DFT results

Task: estimate the Boltzmann equation in r2SCAN result for K2HgSnTe4 [I-42m].
Answer: share of the lattice thermal conductivity that is tunnelling between modes at 300 K by the Boltzmann equation in r2SCAN 12.92 %, ratio of the lattice thermal conductivity in r2SCAN at 300 K in the best direction to that in the worst 2.55, lattice thermal conductivity in r2SCAN at 300 K in the worst direction 0.41 W/(m K), mean width of the phonons, as a share of their frequency, in r2SCAN at 300 K 5.9 % and mean lattice thermal conductivity at 300 K by the Boltzmann equation in r2SCAN 0.61 W/(m K)

Task: estimate the r2SCAN+rVV10, for the best-conducting or the mean polarisation result for Sc3Mg2Zr [P4/mmm, #123].
Answer: energy of the lowest plasmon for the best-conducting or the mean polarisation 13.14 eV

Q: What does HSEsol give for KAgNb4P2S20 [P1, #1]?
A: The theoretical least direct gap is 2.41 eV, the theoretical band gap with spin-orbit coupling is 2.29 eV, the density is 3.11 g/cm³ and the energy above competing phases is -2 meV/atom.

Q: What does r2SCAN, intrinsic part, bands filled at 300 K give for B1 YTe?
A: The spin Hall conductivity in r2SCAN with the spin along its own flow is 0 ħ/e S/cm and the spin Hall conductivity in r2SCAN is -97 ħ/e S/cm.

Task: estimate the Boltzmann equation in the hybrid HSE06 result for GdVO4 [I41/amd] (temperature: 300) (remark: without scattering by spins).
Answer: mean lattice thermal conductivity at 300 K by the Boltzmann equation in HSE06 7.69 W/(m K), lattice thermal conductivity in its worst direction at 300 K by the Boltzmann equation in HSE06 7.07 W/(m K) and ratio of the best direction's lattice thermal conductivity to the worst's at 300 K by the Boltzmann equation in HSE06 1.26
As measured, it has a thermal conductivity of 9.9 W/(m K) (zircon, single crystal, along a, 300 K, undoped).

Q: What does r²SCAN give for Ca4TiN4 [P-1, #2]?
A: The density is 3.11 g/cm³, the energy above competing phases is -51 meV/atom and the cohesive energy is 4.93 eV/atom.

Task: estimate the HSE06 result for AlSbO3 [R3m, #160].
Answer: volume 11.4 Å³/atom

Q: What does r²SCAN give for TiW3N4 [Pm-3m, #221]?
A: The mean ε2 of the transitions between bands from 800 to 2500 nm is 53.1, the mean absorption of a small sphere in water from 700 to 1350 nm is 0.78 μm² per μm³ and the mean absorption of a small sphere in water from 400 to 700 nm is 9.5 μm² per μm³.

Q: What does r²SCAN give for CaZn2O3 [Cmc21]?
A: The mean linear thermal expansion at 300 K in the full quasi-harmonic approximation by r2SCAN is 4.9 10⁻⁶/K, the share of the positive part of the expansion at 300 K that modes with a negative Grüneisen parameter cancel, by r2SCAN is 21 %, the lowest thermal expansion in any direction at 300 K by r2SCAN is -2.1 10⁻⁶/K, the highest thermal expansion in any direction at 300 K by r2SCAN is 15.4 10⁻⁶/K and the thermal expansion along the least expanding axis at 300 K by r2SCAN is -2.1 10⁻⁶/K.

Task: estimate the r²SCAN result for Cs2ZnBr4 [Pnma].
Answer: net magnetic moment 0.00 μB/atom

Task: estimate the r²SCAN result for Sm2Ge2O7(20-1) [C2/m, #12].
Answer: surface energy 1.04 J/m2

Q: What does r²SCAN give for La5Ni2Al3 [Cmcm, #63] (element: Al)?
A: The mean screening shift of Al 2p3/2 is -0.10 eV.

Q: What does r²SCAN give for Zr2V2C3 [C2/m, #12]?
A: The net magnetic moment is 0.00 μB/atom.

Task: estimate the DD-r2SCANH with spin-orbit coupling result for Mg3ZnO4 [I4/mmm].
Answer: theoretical band gap 6.14 eV

Task: estimate the anisotropic Eliashberg theory in r2SCAN result for Ti3PN [Cmcm, #63].
Answer: superconducting temperature by anisotropic Eliashberg theory in r2SCAN, with any correction for spin-orbit coupling 0.0 K

Task: estimate the r2SCAN+rVV10 result for Cu2SiSe3 [Cc, #9].
Answer: volume 20.4 Å³/atom